Computed values

crystal	symmetry	functional	theoretical largest eigenvalue gap in the neighborhood of the Fermi level [eV]	theoretical occupied-unoccupied gap [eV]
K2NaSbO4	I-4	r2SCAN+D3(BJ)	3.432	3.432